When Li6S2HI in C2 (+3% biaxial strain in the (001) plane) is calculated with PBEsol+D3, the calculated bandgap is 3.0 eV.
We ran r2SCAN on CdZnAsBr in R3m (remark: doubtful: it includes the strain energy of another functional's geometry) and found that its formation energy is -0.4 eV per atom.
We ran PBEsol on HfZrO4 in P21/m and found that its conduction-band effective mass is 0.82 m₀.
In the lab, LaCoO3 (phase not stated) shows a saturation moment per atom of 0.14 μB (epitaxial film under tensile strain). When orthorhombic LaCoO3 in No. 74 (moments aligned ferromagnetically) is calculated with rSCAN, the net magnetic moment μ is 0.3 μB per atom.